Calculations on Mg8In6AlCd (I4/mmm) with vdW-DF-cx (remark: doubtful: it includes the strain energy of another functional's geometry) yield a ΔH_mix relative to Mg4In3Cd (P4/mmm) and Mg4In3Al (P4/mmm) of 0.626 meV per atom.